First-principles data

ωB97M-V/SMD//B3LYP-D4 predicts that the first transition state in the aqueous cleavage of the Sb-O bond of Sb(OH)2-OSb(OH)2 (a cluster model of the native oxide of a III-V compound of Sb) by H3PO4 (3 further explicit waters, etchant at 1 mol/L, associative path; at this point: Sb-O forms and H transfer) has a Wiberg bond index (WBI) for the Sb-O bond to the departing group of 0.58, a charge of the central Sb in Knizia's intrinsic atomic orbital scheme of 1.63 e, an intrinsic atomic orbital (IAO) charge of the departing oxygen of -0.88 e and a Wiberg bond order of the Sb–O bond being formed of 0.15.
ωB97M-V/SMD//B3LYP-D4 predicts that the second intermediate in the aqueous cleavage of the Sb-O bond of Sb(OH)2-OSb(OH)2 (a cluster model of the native oxide of a III-V compound of Sb) by water (3 further explicit waters, in pure water, associative path; at this point: adduct) has a Wiberg bond index (WBI) for the Sb-O bond to the departing group of 0.44, a charge of the central Sb in Knizia's intrinsic atomic orbital scheme of 1.56 e and an intrinsic atomic orbital (IAO) charge of the departing oxygen of -1.02 e.
ωB97M-V/SMD//B3LYP-D4 predicts that the first transition state in the aqueous cleavage of the Sb-O bond of Sb(OH)2-OSb(OH)2 (a cluster model of the native oxide of a III-V compound of Sb) by HF (3 further explicit waters, etchant at 1 mol/L, associative path; at this point: Sb-F forms and 2 H transfers) has a Wiberg bond index (WBI) for the Sb-O bond to the departing group of 0.73, a charge of the central Sb in Knizia's intrinsic atomic orbital scheme of 1.60 e, an intrinsic atomic orbital (IAO) charge of the departing oxygen of -1.02 e and a Wiberg bond order of the Sb–F bond being formed of 0.09.
ωB97M-V/SMD//B3LYP-D4 predicts that the second transition state in the aqueous cleavage of the Sb-O bond of Sb(OH)2-OSb(OH)2 (a cluster model of the native oxide of a III-V compound of Sb) by HF2⁻ (3 further explicit waters, etchant at 1 mol/L, associative path; at this point: 2 H transfers) has a Wiberg bond index (WBI) for the Sb-O bond to the departing group of 0.46, a charge of the central Sb in Knizia's intrinsic atomic orbital scheme of 1.61 e and an intrinsic atomic orbital (IAO) charge of the departing oxygen of -0.95 e.
ωB97M-V/SMD//B3LYP-D4 predicts that the second intermediate in the aqueous cleavage of the Sb-O bond of Sb(OH)2-OSb(OH)2 (a cluster model of the native oxide of a III-V compound of Sb) by F⁻ (3 further explicit waters, etchant at 1 mol/L, associative path; at this point: adduct) has a Wiberg bond index (WBI) for the Sb-O bond to the departing group of 0.26, a charge of the central Sb in Knizia's intrinsic atomic orbital scheme of 1.61 e, an intrinsic atomic orbital (IAO) charge of the departing oxygen of -0.88 e and a Wiberg bond index of the newly formed Sb–F bond of 0.45.
ωB97M-V/SMD//B3LYP-D4 predicts that the second intermediate in the aqueous cleavage of the Sb-O bond of Sb(OH)2-OSb(OH)2 (a cluster model of the native oxide of a III-V compound of Sb) by HCl (3 further explicit waters, etchant at 1 mol/L, its parts already together, associative path; at this point: adduct) has a Wiberg bond index (WBI) for the Sb-O bond to the departing group of 0.31, a charge of the central Sb in Knizia's intrinsic atomic orbital scheme of 1.52 e, an intrinsic atomic orbital (IAO) charge of the departing oxygen of -0.86 e and a Wiberg bond index of the newly formed Sb–Cl bond of 0.54.